Calculated properties

crystal; space group; system; theory; result
CrGeO3(OH); Cc; -; r2SCAN meta-GGA; lead of the best altermagnetic order over the best other -2.3 meV per magnetic atom
AlBiGe; Pmm2; -; r2SCAN+rVV10; net magnetic moment 0.00 μB per atom
Fe4I6S; C2; -; r2SCAN+U+rVV10; "shear modulus 9 GPa; Young's modulus 22 GPa"
MgBe12C5N2; R-3m; (01-18) surface; r2SCAN meta-GGA; surface energy 1.41 J/m²
iron titanium oxide (Fe2TiO5); Cc; -; r2SCAN+U; net magnetic moment 0.00 μB per atom
Te4S2; C2/m; -; r2SCAN+rVV10; "density 5.01 g/cm³; energy above competing phases 73 meV/atom; cohesive energy 2.62 eV/atom"
Be2O8P2V; P2_1/c; -; r2SCAN+U; calculated least direct gap 3.33 eV
zinc niobium telluride (Zn2Nb2Te5); P1; -; r2SCAN+rVV10; "largest atomic moment 1.10 μB; magnetisation 0.00 T; size of the spin polarisation at Fermi level 0.00 %; lead of parallel spins over the best other order -24 meV per magnetic atom"